Computed values

When a F interstitial (F<sub>i</sub>) in ordered Mg<sub>0.75</sub>Cd<sub>0.25</sub>Te (space group P-43m) (an ordered alloy) is calculated with DD-RSH-CAM (remark: the guest may have taken a host atom's site), the nearest-neighbour distance d<sub>NN</sub> of F (neighbour: Mg), charge +3 is 1.89 Å.